DFT results

PBEsol (partly with r2SCAN force constants) + T-matrix and Boltzmann transport gives a Zr atom occupying a C lattice site in 4H-CSi (4H polytype, quasi-cubic (k) C site, charge +1, 1 unpaired electron, Zr relaxed off the site, no free-carrier scattering, 1e20 defects/cm³, averaged over directions) (remark: the same calculation in r2SCAN missed its lab check on dopants that give free carriers; the defect's scattering is probably a little low; leaves out scattering by the defect's spin or reorientation; from a small supercell, whose images affect the defect strongly) a phonon thermal conductivity at 300 K with defect-induced force-constant changes but no mass difference of 185 W/m-K.

HSE06 (partly with r2SCAN force constants) + T-matrix and Boltzmann transport predicts that a Pb atom occupying an Al lattice site in α-Al2O3 (charge +1, no free-carrier scattering, averaged over directions) (remark: the same calculation in r2SCAN missed its lab check on dopants that give free carriers; the defect's scattering is probably a little low; may not be converged in the phonon mesh) has a lattice contribution to the thermal conductivity at 300 K with 1 × 10¹⁷ defects per cm³ of 37.3 W/m-K, a phononic thermal conductivity at 300 K with 1 × 10¹⁸ defects per cubic centimeter of 36.8 W/m-K, a lattice thermal conductivity at 300 K for a defect concentration of 1 × 10¹⁹ cm⁻³ of 34.1 W/m-K, a phonon thermal conductivity at 300 K and a defect density of 1 × 10²⁰ cm⁻³ of 24.7 W/m-K and a phononic thermal conductivity at 300 K with 1 × 10²¹ defects per cubic centimetre of 10.1 W/m-K.

r2SCAN + T-matrix and Boltzmann transport predicts that interstitial C in MgO (space group Fm-3m) (neutral, 2 unpaired electrons, 1e20 defects/cm³) (remark: this method missed its lab check; leaves out scattering by the defect's spin or reorientation) has a phonon thermal conductivity at 300 K including only the defect's force-constant perturbation and not its mass of 38.7 W/m-K.

r2SCAN + T-matrix and Boltzmann transport gives a Si atom occupying a Ga lattice site in GaInO4Zn (space group R3m) (ordered model, charge +1, no free-carrier scattering, averaged over directions) (remark: this method missed its lab check on dopants that give free carriers; the defect's scattering is probably a little low; the real, disordered material conducts heat much less well) a lattice contribution to the thermal conductivity at 300 K with 1 × 10¹⁷ defects per cm³ of 24.8 W/m-K, a phononic thermal conductivity at 300 K with 1 × 10¹⁸ defects per cubic centimeter of 24.7 W/m-K, a lattice thermal conductivity at 300 K for a defect concentration of 1 × 10¹⁹ cm⁻³ of 24.6 W/m-K, a phonon thermal conductivity at 300 K and a defect density of 1 × 10²⁰ cm⁻³ of 23.4 W/m-K and a phononic thermal conductivity at 300 K with 1 × 10²¹ defects per cubic centimetre of 18.0 W/m-K.